- Hf3GeO8 in P2/m, pressure: 3 GPa: mBJ directionally averaged hole effective mass (harmonic mean) 2.207 m_0
- HgZnSSe in R3m, -3.6% uniaxial strain along [0001]: GGA-PBEsol lowest q = 0 optical phonon frequency ν_opt (minus sign if imaginary) 27.31 cm-1
- WGeSi in Cm, -1.2% [100] uniaxial strain: SevenNet-l3i5 (machine-learned potential) strain energy 1.793 meV atom⁻¹, uniaxial stress σ (positive in tension) -3.356 GPa
- CrBr2 in P4_2/mnm, pressure: 3 GPa: PET-OMat-S (machine-learned potential) (remark: doubtful: it includes the strain energy of another functional's geometry) enthalpy relative to the C2/m phase 9.26 meV atom⁻¹
- InBNAs in R3m: GGA-PBEsol V/N 14.8 Å^3/atom
- Tl3ClBr2 in P-6m2: PET-MAD-S 1.6 (machine-learned potential) c44 11.60 GPa, Poisson's ratio (Hill) 0.334, longitudinal sound velocity vl (polycrystalline) 2.126 km/s, aggregate shear-wave velocity VS 1.061 km/s, Debye temperature from elastic constants 107.4 K
- cassiterite (SnO2): GGA-PBE lowest q = 0 optical phonon frequency ν_opt (minus sign if imaginary) 108.2 cm-1
- ZrHfSi2O8 in P422: SevenNet-l3i5 (machine-learned potential) V/N 10.0 Å^3/atom
- TaZr in Cmmm: GGA-PBE formation energy 0.15 eV atom⁻¹
- CdO in Fm-3m: PET-OMat-S (machine-learned potential) incompressibility 123 GPa [measured: bulk modulus = 140 GPa]
- BaMnPBi in I4/mmm: SevenNet-0 (machine-learned potential) (remark: without LO-TO splitting) highest optical phonon frequency at Γ 232 cm-1
- Mn2SeTe in P-6m2, +1.6% biaxial strain in the (0001) plane: r²SCAN total magnetic moment per atom 0.00 μB/atom